DFT results

Crystal  Space group  System  Functional  Remark  Result
orthorhombic CHf2N2Zr  Imm2  neutral vacant Hf site (Va_Hf) (site 1 of 2), periodic cell with 30 atoms  DFT-PBEsol  -  density of states within about 0.4 eV of the Fermi level 0.212 states/eV per atom
F3HTl4  -  2D slab  revPBE  -  formation energy -1.17 eV per atom
orthorhombic C2GeSi  Amm2  substitutional Ga impurity at the Ge site (Ga_Ge) (site 3 of 3), 1 of 8 replaced  rev-vdW-DF2  -  calculated widest gap near the Fermi level 1.235 eV; calculated gap between filled and empty levels 0.000 eV
Ag3Ni  -  (111)-oriented slab, film thickness ~9 Å  LDA (VWN)  doubtful  density of states within about 0.2 eV of the Fermi level 0.528 states/eV per atom
hexagonal MoNbS4  P-6m2  substitutional W impurity at the Nb site (W_Nb), +3% biaxial strain in the (0001) plane, 1/4 doping  PET-OMat-S (machine-learned potential)  doubtful: it includes the strain energy of another functional's geometry  substitution energy 0.57 eV
WVSe4  P-6m2  Sc substituting for W, 1 in 4  DFT (LDA)  -  density of states within about 0.4 eV of the Fermi level 0.591 states/eV per atom; spin polarisation near the Fermi level -7.97 %; net spin moment of the cell 3.101 μB; largest spin moment on one atom 0.714 μB
rocksalt yttrium bismuthide  Fm-3m  neutral vacant Y site (Va_Y), Y-rich limit, 32-atom supercell  MACE-MPA-0 (machine-learned potential)  -  formation energy 3.51 eV
monoclinic niobium diarsenide (NbAs2)  C2/m  (100) slab, 12.2 Å thick  DFT-PBEsol  -  work function 4.69 eV
tetragonal CoFeNi  I4mm  -  DFT-PBEsol  -  density of states within about 0.2 eV of the Fermi level 1.132 states/eV per atom; mean Fermi velocity 2.653 10⁵ m/s; spin polarisation near the Fermi level -64.37 %; largest spin moment on one atom 2.485 μB
Cd12S9Te2Se  P31m  -  DFT-r2SCAN  -  electron effective mass 0.13 electron masses
In2AlAs3  P3m1  (11-20) surface, 6.3 Å film  DFT-PBE  -  ionization energy 5.06 eV
orthorhombic cesium triiodide (CsI3)  Pnma  (001) slab, 15.7 Å thick  PBE+D3(BJ)  doubtful: it includes the strain energy of another functional's geometry  surface energy 0.15 J/m²